Simulation summary

adatom of silicon on the Si–Ti-terminated (10-11) facet of Ti5Si3 in the Mn5Si3 structure, ideal cut, lowest-energy termination by RPBE (remark: the same calculation in r2SCAN missed its lab check on pure metals' adatoms; a lower path may exist; uses lower magnetic states in which it wasn't relaxed) → migration barrier along [010] 1.17 eV, total activation energy of diffusion (E_form + E_mig) in the [010] direction, stoichiometric crystal at 300 °C 1.92 eV, migration barrier along [010] relative to the lowest metastable state on the path 0.95 eV, diffusion barrier Em perpendicular to [010] 1.26 eV, activation energy for diffusion perpendicular to [010] (formation + migration), stoichiometric crystal at 300 °C 2.01 eV
a-InZnO (In:Zn = 1:3), O atom (neighbours In at 2.13 Å (which has 6 O), In at 2.15 Å (6 O), In at 2.16 Å (6 O), Zn at 2.28 Å (3 O); 3.62 Å from the defect) at an O vacancy (charge 0; the missing O was bonded to 1 In and 3 Zn; nearest metals Zn at 1.7 Å, Zn at 1.9 Å, In at 2.2 Å, Zn at 2.4 Å and Zn at 3.1 Å) by DFT (r2SCAN) (remark: not checked against measurements; a learned potential made the glass; it may ionize in a larger cell; with the core hole its sign may differ) → initial-state O 1s core-level binding energy shift relative to the O average in the defect-free film -0.23 eV, change in the atom's initial-state O 1s binding energy on introducing the defect -0.25 eV